Calculated properties

r²SCAN run on zinc-blende AlAs (F-43m), vacancy of Al next to interstitial H, charge 0, C3v symmetry (remark: the ground state's spin is unsure) finished: H-As bond distance at the defect in the 64-site cell with one k-point = 1.512 Å, total spin moment m_spin = 2 Bohr magnetons